Calculated properties

* the reaction Mo(C6H6)* → Mo* + C6H6* on Mo(321) precovered with 16.2 O per nm², 1.11 nm² cell: optB88-vdW//rev-vdW-DF2 (remark: the same calculation in rev-vdW-DF2 missed its lab check on clean surfaces' barriers; the surface itself rearranges; the layer rearranges into a higher form than its reference, and a lower one may exist; a lower path may have been missed; only an estimate, as no saddle converged; the top lies below the separated reactants or products) reverse reaction barrier with respect to separately adsorbed products -0.15 eV
* the reaction Si2H6* → 2 SiH3* on Si-terminated Mo3Si(110) precovered with 8.9 Si per nm², 1.35 nm² cell: RPBE//rev-vdW-DF2 reverse reaction barrier with respect to separately adsorbed products 2.03 eV, transition-state energy referenced to the vapour-phase reactant 1.08 eV
* loss of one N atom from adsorbed N₂O to the Ir(111) surface, leaving NO* and N*, at an oxygen precoverage of 9.7 atoms per nm², surface cell area 1.03 nm²: RPBE//rev-vdW-DF2 (remark: the layer rearranges into a higher form than its reference, and a lower one may exist; the search may have missed a lower arrangement of the layer) reverse reaction barrier with respect to separately adsorbed products 0.70 eV, transition-state energy referenced to the vapour-phase reactant 1.95 eV
* reaction Me-amd* → CH3NC(CH3)NCH2* + H* on Ru(10-15) precovered with 17.7 Si per nm², 1.35 nm² cell, Me-amd: N,N'-dimethylacetamidinate: rev-vdW-DF2 (remark: this method missed its lab check on clean surfaces' barriers; an adsorbed state may be short-lived; the surface itself rearranges; the layer rearranges into a lower form than its reference; the layer is metastable; a lower path, on which other bonds change too, may exist) reverse reaction barrier with respect to separately adsorbed products 2.12 eV
* reaction SiH3Cl* → SiH2Cl* + H* on Si-terminated PtSi(011) (axes b < a < c) precovered with 3.8 CH2CHCH2 per nm², surface cell area 1.58 nm²: RPBE//rev-vdW-DF2 reverse reaction barrier with respect to separately adsorbed products 1.14 eV, transition-state energy referenced to the vapour-phase reactant 1.02 eV
* SiHCl₃* → SiHCl₂* + Cl* elementary reaction on Si-terminated CoSi₂ ((111) facet) with an Cl precoverage of 9.0 per nm², surface cell area 1.12 nm²: RPBE//rev-vdW-DF2 (remark: the surface itself rearranges; the layer rearranges into a higher form than its reference, and a lower one may exist; the barrier may be too high, as the path starts above the reactants' lowest state; the saddle has no imaginary mode on a rigid slab; may include a further rebuilding of the surface; the saddle is mainly another motion than the bond's breaking) reverse reaction barrier with respect to separately adsorbed products 1.43 eV
* splitting of Ir(CH₂CHCH)* into Ir* and CH₂CHCH* on Si-terminated IrSi(011), indexed with b < a < c, precovered by 15.3 Si per square nanometre, surface cell area 1.57 nm²: rev-vdW-DF2 (remark: this method missed its lab check on clean surfaces' barriers; the surface itself rearranges; an adsorbed state may be short-lived; the layer is metastable; the barrier may be too low, as DFT didn't follow the whole path) reverse reaction barrier with respect to separately adsorbed products 1.12 eV
* the reaction AlH(CH3)2* → Al(CH3)2* + H* on Al-terminated θ-CuAl2(001) precovered with 2.2 dmap per nm², 1.83 nm² cell, dmap: 1-dimethylamino-2-propoxide: optB88-vdW//rev-vdW-DF2 (remark: the same calculation in rev-vdW-DF2 missed its lab check on clean surfaces' barriers; the surface itself rearranges) reverse reaction barrier with respect to separately adsorbed products 0.47 eV, transition-state energy referenced to the vapour-phase reactant -0.94 eV
* adsorbed SiH₄ reacting with adsorbed I to give adsorbed SiH₃ plus adsorbed HI on the Si-terminated (101̄2) surface of TaSi₂ precovered with 6.5 I per nm², surface cell area 1.53 nm²: RPBE//rev-vdW-DF2 (remark: the surface itself rearranges; an adsorbed state may be short-lived; the layer rearranges into a higher form than its reference, and a lower one may exist; the barrier may be far too high, as the path may not begin at the reactant's lowest pose; the search may have missed a lower arrangement of the layer) reverse reaction barrier with respect to separately adsorbed products 1.27 eV
* surface reaction SiH₂Cl₂* → SiH₂Cl* + Cl* on the silicon-terminated (111) face of C54-phase TiSi₂ at an initial C₆H₆ coverage of 1.7 per nm², surface cell area 1.82 nm²: rev-vdW-DF2 (remark: this method missed its lab check on clean surfaces' barriers; the saddle has no imaginary mode on a rigid slab) reverse reaction barrier with respect to separately adsorbed products 0.57 eV, transition-state energy referenced to the vapour-phase reactant -0.49 eV
* the reaction Si2H6* → SiH3SiH2* + H* on Co/Si-terminated CoSi(100) precovered with 1.9 (EtCp) per nm², 1.56 nm² cell: RPBE//rev-vdW-DF2 reverse reaction barrier with respect to separately adsorbed products 0.67 eV, transition-state energy referenced to the vapour-phase reactant -0.77 eV
* SiH₂Cl₂* → SiHCl₂* + H* on Ni/Si-terminated NiSi(111) with 1.7 preadsorbed CH₂CHCH₂ per nm², surface cell area 1.16 nm²: RPBE//rev-vdW-DF2 (remark: the saddle is mainly another motion than the bond's breaking) reverse reaction barrier with respect to separately adsorbed products 1.49 eV, transition-state energy referenced to the vapour-phase reactant 0.54 eV, difference in gas-referenced transition-state energy between the covered and clean surfaces (covered − clean) 0.06 eV
* the reaction AlH(CH3)2* → Al(CH3)2* + H* on Al/Co-terminated CoAl(110) precovered with 14.3 Al per nm², 0.91 nm² cell: RPBE//rev-vdW-DF2 (remark: an adsorbed state may be short-lived) reverse reaction barrier with respect to separately adsorbed products 0.09 eV
* SiH₂Cl₂(ads) → SiH₂Cl(ads) + Cl(ads) on NbSi₂(101̄2) (Si termination, Si precoverage 13.7 nm⁻²), surface cell area 1.53 nm²: optB88-vdW//rev-vdW-DF2 (remark: the same calculation in rev-vdW-DF2 missed its lab check on clean surfaces' barriers; the surface itself rearranges; the layer has a lower arrangement that the search missed) reverse reaction barrier with respect to separately adsorbed products 1.75 eV
* HCOOH(ads) → HCO(ads) + OH(ads) on Cp-precovered Rh(111) (1.9 (Cp) per nm²), surface cell area 1.57 nm²: optB88-vdW//rev-vdW-DF2 (remark: the same calculation in rev-vdW-DF2 missed its lab check on clean surfaces' barriers) reverse reaction barrier with respect to separately adsorbed products 0.45 eV
* dissociation of adsorbed AlH(CH₃)₂ into adsorbed Al(CH₃)₂ and H on Al/Ir-terminated IrAl(110) with 7.8 preadsorbed Cl atoms per nm², surface cell area 1.02 nm²: RPBE//rev-vdW-DF2 (remark: the saddle has no imaginary mode on a rigid slab; the layer rearranges into a higher form than its reference, and a lower one may exist; the saddle is mainly another motion than the bond's breaking) reverse reaction barrier with respect to separately adsorbed products 1.09 eV